DFT results

Within r2SCAN meta-GGA, the Σ13 (320)[001] symmetric tilt grain boundary in fcc Cu (T = 0 K, tension along the boundary normal with fixed in-plane cell, 50-site bicrystal 3.6 Å wide at its narrowest, 13 Å boundary separation, cutoff 450 eV, ε referenced to the clean bicrystal's length) (remark: not fully relaxed) is found to have a maximum void radius under 18% tensile strain, atomic radii not subtracted of 2.8 angstrom and a largest lateral slip between neighbouring atoms at 18% strain of 1.7 angstrom.
Within r2SCAN meta-GGA, Zr substituting for Ni at the Σ5 (210)[001] symmetric tilt grain boundary in CsCl-type NiAl (0.37 nm² of boundary per Zr atom, tensile test along the boundary normal at T = 0 K, in-plane lattice constants held fixed, 88-site bicrystal, shortest in-plane dimension 5.7 Å, boundary separation 14 Å, zero strain at the length of the solute-free bicrystal) (remark: not fully relaxed) is found to have a maximum void radius under 30% tensile strain, atomic radii not subtracted of 3.6 angstrom and a largest lateral slip between neighbouring atoms at 30% strain of 2.5 angstrom.